Calculated properties

an optimally tuned hybrid (PBE-based, with a spin-orbit correction) run on AlGa2Sb3 in I-4m2 finished: calculated lowest direct band gap minus fundamental band gap from the optimally tuned hybrid = 0.00 eV
r²SCAN run on PdCaO2(10-1) in C2/m finished: surface energy σ = 0.6 J/m2
GGA-PBEsol run on SnAg2Li6 in R-3m finished: compression modulus = 38 GPa
r²SCAN run on SnFeAg2Se4(213) in I-4 (remark: may be polar) finished: surface energy σ = 0.4 J/m2